Compound, Space group, Case, Theory, Result, observed
In2GaPAs2, P3m1, -, PET-OMAD-S (machine-learned potential), lowest optical phonon frequency at Γ (imaginary shown as negative) 40.32 1/cm, -
β-cristobalite SiO2, I-42d, +1% biaxial strain in the (001) plane, PBE, lowest optical phonon frequency at Γ (imaginary shown as negative) 110.3 1/cm; mean high-frequency relative permittivity 2.181; orientationally averaged refractive index in the long-wavelength limit 1.477; birefringence (n_e − n_o) 0.000, "unstrained SiO2 (amorphous): electronic permittivity 2.13 (293 K, square of refractive index), refractive index 1.46 (glass); unstrained SiO2 (quartz (amethyst), P3121): size of the birefringence 0.009 (single crystal)"